Ru2Ni2Cu3 (11-20) surface [R3m], d_slab = 5.1 Å
functional: HISS
remark: doubtful: it includes the strain energy of another functional's geometry
surface energy: 2.2 J/m²

Ta4WMo (1 1 0) surface [P4/mmm], d_slab = 9.1 Å
functional: HSE06
remark: doubtful: it includes the strain energy of another functional's geometry
surface energy: 2.8 J/m²

Y2ScN3 [Immm], (010) surface, 7.1 Å film
functional: PBEsol
surface energy: 1.2 J/m²

Hf2PtAu (1 0 0) surface [P21/m], d_slab = 10.2 Å
functional: r²SCAN+SOC
remark: doubtful: it includes the strain energy of another functional's geometry
surface energy: 1.8 J/m²